| Compound | Symmetry | Case | Method | Result |
|---|---|---|---|---|
| KHg₂AlS₄ | I222, orthorhombic | - | HSE06 | computed widest gap near the Fermi level 2.629 eV; computed gap between filled and empty levels 2.629 eV |
| Nb₂PtSi₂ | P4/mbm, tetragonal | gold-on-platinum substitution, 1 in 6 | HSE06 | substitution energy 2.0 eV |